Task: estimate the r2SCAN result for MgCa₄Si₂N₆ (C2/m).
Answer: electronic dielectric permittivity εel (r2SCAN meta-GGA) 4.69

Task: estimate the r2SCAN result for MgSrSbH (P3m1).
Answer: electronic dielectric permittivity εel (r2SCAN meta-GGA) 7.67